orthorhombic Mg₃ZnSn₂O₈ [#44], neutral O vacancy (next to 2 Mg, 1 Sn and 1 Zn), supercell size: 28 atoms by r²SCAN+D3(BJ) -> calculated largest E_g near the Fermi energy 1.745 eV, calculated ε(lowest unoccupied) − ε(highest occupied) 1.745 eV
Mo₂SSeTe₂, substitutional Bi impurity at the Se site in a sheet, 1 out of 6 by N12 (remark: doubtful) -> E_vac − E_F 4.75 eV
tetragonal Ti₅CrRh₄ [#123] by HSE12 -> density of states N(E) averaged over approximately E_F ± 0.2 eV 0.264 states/eV per atom
MgPtAs [F-43m], neutral As-on-Pt antisite, 48-atom cell by r²SCAN+SOC (remark: doubtful) -> density of states N(E) averaged over approximately E_F ± 0.4 eV 0.351 states/eV per atom
rhombohedral Zn₃TlInSe₆ [#146] by PET-OMat-S+D3(BJ) (machine-learned potential) -> θ_D from elastic constants 209.8 K
monoclinic Ba₂Sc₂CuAgSe₆ [#6] by PET-OMat-S+D3(BJ) (machine-learned potential) -> formation energy -1.47 eV atom⁻¹
hexagonal InAl₂P₂As [#186] by HSE06 -> unit-cell parameter a 4.001 angstrom, unit-cell parameter c 19.85 angstrom, density ρ 3.689 g/cc, mean nearest-neighbour (NN) spacing 2.436 angstrom, shortest interatomic distance 2.384 angstrom
tetragonal Sc₄NiCu₃ [#123] by PBEsol -> lowest ω_opt(Γ) (< 0 if imaginary) 75.39 cm-1
tetragonal Pt₂Ag₃ [#139], (0 0 1) face, 10.3 Å thick layer by HISS -> calculated band gap 0.00 eV
monoclinic TaWN₂ [#7] by r2SCAN -> average volume per atom 10.5 A^3/atom
tetragonal Ca₂Pt₄NiGe₃ [#115], neutral Ca vacancy, supercell size: 30 atoms by r2SCAN -> mean outward relaxation of the nearest neighbours around the defect -0.018 angstrom, maximum host-atom displacement 0.078 angstrom
triclinic Fe₆AlIn₃Si₆ [#1] by PBEsol -> alloy formation enthalpy from the P1̄ parent compounds Fe₃Al₂Si₃ and Fe₃In₂Si₃ 1.502 meV per atom